Formula  Symmetry  System  Theory  Remark  Specific surface energy [J/m²]
Zn2SnSiN4  Pna2_1  (110)-oriented surface  r2SCAN+rVV10  -  1.68
NdBN3H3  P6_3/m  (10-11)-oriented surface  DFT-r2SCAN  perhaps lowered by a distortion  0.75
Sb3AsS4Br3Cl  P1  (10-1)-oriented surface  r2SCAN+rVV10  -  0.19
Fe4Co  I4/mmm  (101)-oriented surface  DFT-r2SCAN  -  2.75
Na2In2SiSe6  Cc  (111) surface  r2SCAN+rVV10  -  0.43
LaCoGa  C2/m  (100)-oriented surface  DFT-r2SCAN  -  0.79
Sc7O6N2  Fm-3m  (100)-oriented surface  DFT-r2SCAN  -  1.25
Mg4Sn11Te16  P4/mmm  (100)-oriented surface  r2SCAN+rVV10  -  0.31
ZrTi2N  Cmmm  (110)-oriented surface  DFT-r2SCAN  -  2.38
ThZr2  P6/mmm  (30-31) surface  DFT-r2SCAN  perhaps lowered by a distortion  1.53
ZnBe3Te4  P3m1  (11-22)-oriented surface  r2SCAN+rVV10  perhaps lowered by a distortion  0.59
Cs4Bi2O5  P-1  (100)-oriented surface  r2SCAN+rVV10  -  0.31
BaBi2S4  C2/c  (10-1)-oriented surface  DFT-r2SCAN  -  0.10
Dy16O23(O2)  P1  (11-1)-oriented surface  DFT-r2SCAN  -  1.06
Li3Ti3Mo4Si4N16  P2/m  (001)-oriented surface  DFT-r2SCAN  -  0.06
InAl4N5  P2_1  (10-2)-oriented surface  DFT-r2SCAN  -  2.24